{"compound": "Na3SbO4 (sodium orthoantimonate)", "space_group": "P-43n", "system": "biaxially strained by +1% in the (111) plane", "method": "r²SCAN", "lattice constant a [Å]": 6.205, "density [g/cm³]": 3.543, "mean distance to the nearest neighbour [Å]": 2.057, "shortest distance from Sb to its first shell of neighbours [Å]": 1.892, "longest distance from Sb to its first shell of neighbours [Å]": 1.893}
{"compound": "WS3 (tungsten trisulphide)", "space_group": "Pm-3m", "system": "+2.4% (111) biaxial strain, out-of-plane dimension fixed", "method": "GGA-PBEsol", "remark": "doubtful", "lowest optical phonon at the zone centre (negative if imaginary) [cm⁻¹]": -40.04}
{"compound": "IrSi2", "space_group": "Fm-3m", "system": "-2.4% uniaxial strain along [001]", "method": "PET-OMAD-S (machine-learned potential)", "lowest optical phonon at the zone centre (negative if imaginary) [cm⁻¹]": 261.4}
{"compound": "ordered In0.75Ga0.25P", "space_group": "Cmmm", "method": "GGA-PBEsol", "density of states within about 0.2 eV of the Fermi level [states/eV per atom]": 0.529}
{"compound": "Ba2ZrSnO6", "space_group": "P4/mmm", "system": "biaxially strained by +0.5% in the (001) plane", "method": "rSCAN", "electron effective mass [m_e]": 0.32}
{"compound": "GaBiO4", "space_group": "P3121", "system": "+3% biaxial strain in the (0001) plane", "method": "GGA-PBE", "calculated smallest direct gap [eV]": 1.038}
{"compound": "HfSi (hafnium monosilicide)", "space_group": "Cmmm", "system": "constrained to the TiSi lattice", "method": "GGA-PBEsol", "lowest optical phonon at the zone centre (negative if imaginary) [cm⁻¹]": 180.2}
{"compound": "ordered YPtAs0.5Sb0.5", "space_group": "R3m", "method": "GGA-PBE", "lowest optical phonon at the zone centre (negative if imaginary) [cm⁻¹]": 53.95}
{"compound": "Bi5As3", "space_group": "R3m", "method": "PET-OMAD-S (machine-learned potential)", "formation energy [eV/atom]": 0.02}
{"compound": "Hg2B2O5", "space_group": "P-1", "method": "GGA-PBEsol", "remark": "doubtful: it relaxed to a cell whose proportions differ from the given one's by over 8%", "electron effective mass [m_e]": 0.89}
{"compound": "CdMnS2", "space_group": "Cm", "system": "uniaxial strain ∥ [010]: -1.6%", "method": "GGA-PBEsol", "largest spin moment on one atom [μB]": 4.082, "energy relative to the unstrained cell [meV/atom]": 0.898, "uniaxial stress, positive in tension [GPa]": -0.780}
{"compound": "Al3NP2", "space_group": "P3m1", "system": "-1.5% biaxial strain in the (0001) plane", "method": "r²SCAN", "energy relative to the unstrained cell [meV/atom]": 5.399, "mean in-plane stress, positive in tension [GPa]": -3.432}
{"compound": "Ba3HfSnO7", "space_group": "I4mm", "method": "MACE-MPA-0 (machine-learned potential)", "shear modulus (Hill average) [GPa]": 63.92, "Young's modulus (Hill average) [GPa]": 162.4, "elastic constant C11 [GPa]": 215.4, "elastic constant C12 [GPa]": 61.73, "elastic constant C13 [GPa]": 72.64, "elastic constant C33 [GPa]": 214.4}
{"compound": "NbWS2Se2", "space_group": "P3m1", "method": "PBE+D3(BJ)", "formation energy [eV/atom]": -0.88}
{"compound": "D022 VNi3", "space_group": "I4/mmm", "system": "under uniaxial strain of +1% in the [001] direction, other dimensions fixed", "method": "GGA-PBEsol", "mean distance to the nearest neighbour [Å]": 2.460, "shortest distance from Ni to its first shell of neighbours [Å]": 2.460, "longest distance from Ni to its first shell of neighbours [Å]": 2.500}
{"compound": "GaBN2", "space_group": "P-4m2", "method": "GW (G0W0@PBEsol)", "calculated smallest direct gap [eV]": 4.873}
{"compound": "RuCoIrSi6", "space_group": "Imm2", "method": "PET-OMat-S (machine-learned potential)", "remark": "without LO-TO splitting", "highest zone-center phonon [cm-1]": 433}
{"compound": "ordered HgSe0.5Te0.5", "space_group": "P3m1", "system": "uniaxial strain ∥ [11-20]: +1%", "method": "Stillinger-Weber (force field)", "remark": "without LO-TO splitting", "highest zone-center phonon [cm-1]": 206}
{"compound": "Al4P2NSb", "space_group": "Pmm2", "method": "PET-OMAD-S (machine-learned potential)", "shear modulus (Hill average) [GPa]": 44.50, "Young's modulus (Hill average) [GPa]": 113.6}
{"compound": "Ba3ZrTi2O9", "space_group": "Amm2", "system": "biaxially strained by -1% in the (001) plane", "method": "r²SCAN", "volume [Å³/atom]": 13.3}
{"compound": "Cd4Hg2SSe5", "space_group": "P3m1", "system": "+0.8% biaxial strain in the (11-20) plane", "method": "HSE06+D3(BJ)", "calculated smallest direct gap [eV]": 0.655}
{"compound": "Y2MnFeO6", "space_group": "Fm-3m", "method": "LDA", "density of states within about 0.2 eV of the Fermi level [states/eV per atom]": 0.238, "spin polarisation near the Fermi level [%]": -97.12, "largest spin moment on one atom [μB]": 3.494}
{"compound": "ZrNbN2", "space_group": "I41/amd", "method": "GGA-PBE", "volume [Å³/atom]": 11.4}
{"compound": "SrLaCuO4", "space_group": "Cmmm", "method": "GGA-PBEsol", "volume [Å³/atom]": 12.9}